r²SCAN-D4//ωB97X-D3(BJ) predicts that the gas-phase dissociation BCl3(PMe3) → BCl2(PMe3) + Cl (remark: not checked against measurements) has a bond dissociation energy at 0 K of 4.49 eV. transition-state theory on rev-vdW-DF2//r²SCAN+rVV10 predicts that the reaction Hf(NMe2)4 → C8H23HfN4* + H* (by C-H scission; Hf(NMe2)4 = tetrakis(dimethylamido)hafnium) at a full inhibitor layer of trimethoxy(propyl)silane (bound by Si(nPr)(OMe)3 → SiC5H13O2* + CH2O* + ½ H2; 2.0 per nm²) on bare W(110) (1.48 nm² cell, gas at 10 Pa) (remark: not checked against measurements; an unconfirmed saddle; the inhibitors move aside, over an unknown barrier; with estimated vibrations) has a Arrhenius activation energy of the reaction from the adsorbed state (250 °C) of 1.32 eV, a log10 of the rate constant of the reaction from the adsorbed state in s⁻¹ (250 °C) of -4.2, a log10 of the reverse rate constant in s⁻¹ (250 °C) of 5.3 and a log10 of the reaction probability per collision (250 °C) of -17.3. HSE06 gives P on Si's site next to interstitial H in zinc-blende SiGe [F-43m] (an ordered alloy, charge +1, spin 1/2, about C3v symmetry, nucleus: Ge with 1 H at 1.85 Å and 3 Si at 2.36 Å, with the most spin) (remark: this charge is never the stable one) a net spin on the atom (in its Voronoi cell) of 0.311 electrons, a net s spin on the atom (in its PAW sphere) of 0.017 electrons and a net p spin on the atom (in its PAW sphere) of 0.221 electrons. r2SCAN predicts that cubic WN [Pm-3m, cubic] has a lattice constant a of 4.107 Å. HSE06 predicts that the Σ41 (540)[001] symmetric tilt grain boundary in diamond-cubic Si (remark: from thin grains and few k-points, so it can be tenths of an eV off; may depend on the cell's size) has a calculated band gap of 0.97 eV, a highest occupied level relative to the bulk valence band maximum of 0.14 eV and a lowest empty level relative to the bulk conduction band minimum of -0.03 eV. r²SCAN with half a core hole predicts that an O atom (neighbours Ga at 1.87 Å (which has 4 O), Ga at 2.04 Å (4 O), In at 2.16 Å (4 O); 1.81 Å from the defect) at an O vacancy (charge +2; the missing O was bonded to 3 In and 1 Ga; nearest metals Ga at 2.1 Å, In at 2.3 Å, In at 2.6 Å, In at 2.6 Å and Ga at 3.3 Å) in amorphous InGaZnO4 of low density (5.53 g/cm³) (1 eV broadening, energy scale calibrated to ZnO's measured peak) (remark: such values missed their lab check; a learned potential made the glass; includes a lasting rearrangement of the glass) has an onset of the O K-edge absorption (where the cross-section reaches 0.25 Mb) of 531.94 eV, a centroid of the O K-edge absorption (over 528 to 548 eV) of 538.47 eV, a peak energy of the O K-edge absorption (1st of 3 peaks) of 533.5 eV, a peak energy of the O K-edge absorption (2nd of 3 peaks) of 537.8 eV and a peak energy of the O K-edge absorption (3rd of 3 peaks) of 542.8 eV. r²SCAN+rVV10 predicts that HfI4 adsorbed on clean (0001) facet of Co (0.84 nm² cell) has a change in the cell's dipole moment on adsorption (positive if its positive end points outward) of 0.46 e Å, a change in work function on adsorption of -1.00 eV, a zero-point correction to the adsorption energy of 0.00 eV and a harmonic entropy of adsorption (250 °C, 1 bar) of -185 J/(mol K). ωB97M-V//ωB97X-D3(BJ) gives the gas-phase dissociation Pt(MeCp)Me⁺ → PtMe + MeCp⁺ (remark: not checked against measurements; a ground state's spin is unsure) a dissociation energy at 0 K of 3.47 eV. r²SCAN+rVV10 predicts that the etch step *Al + *NH2 + HF(g) + H2O(g) → *Al-F + H2O(g) + NH3(g) (HF turning NH2 into NH3, with H2O as the proton's relay) on AlN(0001), with NH2 on three in four of the top Al atoms and NH3 on the rest (1.00 nm² cell) (remark: the polar slab has an unscreened field) has a change in the cell's outward dipole (after the step, with any gaseous product gone, from the surface before the step) of -0.20 e Å. HSE06 on r²SCAN geometries predicts that an In atom (bonded to 5 O; 2.88 Å from the defect) at interstitial H (charge +1; as a hydroxyl; nearest metals In at 2.5 Å, In at 2.6 Å, In at 2.7 Å, In at 2.9 Å and In at 3.1 Å) in amorphous indium gallium zinc oxide with an atomic ratio of In:Ga:Zn = 10:1:1 (remark: such values missed their lab check, which had only other elements; a learned potential made the glass; includes a lasting rearrangement of the glass; the sign means little, as η is near 1) has a quadrupole coupling C_Q of ¹¹⁵In of 138 MHz. ωB97M-V/C-PCM//B3LYP-D4 with no outer waters predicts that the solution-phase equilibrium C2H3O2⁻ + [Co(H2O)6]²⁺ ⇌ [Co(C2H3O2)(H2O)5]⁺ + H2O (solvent: water) (ligand, in any protonation state: acetate) (remark: the same calculation in ωB97M-V/SMD missed its lab check) has a log10 of the binding constant at 25 °C of 12.3. HSE06 predicts that the point defect V(Ge) in Ge (at the measured lattice, charge -3, spin 1/2, about C1 symmetry, nucleus: Ge with 4 Ge at 2.46 to 2.53 Å, 2.53 Å from the atom with the most spin) (remark: probably depends on the cell's size; sensitive to the k-mesh; rough, as it's sensitive to the k-mesh; the isotropic part lacks core polarization) has a principal ⁷³Ge hyperfine value (smallest in size) of -18.9 MHz, a principal ⁷³Ge hyperfine value (middle in size) of -19.7 MHz and a principal ⁷³Ge hyperfine value (largest in size) of -29.1 MHz. RPBE//r²SCAN+rVV10 predicts that the reaction AcOH → OAc* + H* (by O-H scission; AcOH = acetic acid) on bare Cu(111) (0.88 nm² cell) (remark: not checked against measurements) has a reaction energy (from the separated reactants to the adsorbed products) of 0.12 eV. B2GP-PLYP-D3(BJ)//ωB97X-D3(BJ) predicts that gas-phase dissociative attachment (e + Pt(PF3) → PF3 + Pt⁻) (remark: not checked against measurements; includes a large, rough spin-orbit shift) has a thermochemical threshold energy at 0 K of 1.12 eV. r²SCAN ΔSCF on r²SCAN+rVV10 geometries gives a C atom (bonded to 3 H and C; one of 2 alike) of intact adsorbed AlMe2(OiPr) on uncovered (111) face of iridium (coverage 0.98 per nm²) (remark: its lab check passed, but had no case like this; partly dissociated, with a bond stretched by over 18%) a core-level C 1s binding energy (from the Fermi level, calibrated to one measured line) of 284.31 eV. transition-state theory on optB88-vdW//r²SCAN+rVV10 predicts that Mo(CO)6 adsorbed on a full inhibitor layer of butanethiol (bound by BuSH → C4H9S* + ½ H2; 5.9 per nm²) on bare Mo(110) (1.54 nm² cell, gas at 10 Pa) (remark: not checked against measurements; with estimated vibrations) has a log10 of the equilibrium fractional coverage by the intact molecule, ignoring reactions (250 °C) of -8.6.